tetragonal Zn$_2$SnO$_4$ in P4$_1$22, argon interstitial ($\mathrm{Ar_{i}}$) by hybrid DFT (HSE06) (remark: the guest may have taken a host atom's site; this charge state isn't settled) → minimum Ar–Zn interatomic distance in charge state +3 2.58 angstrom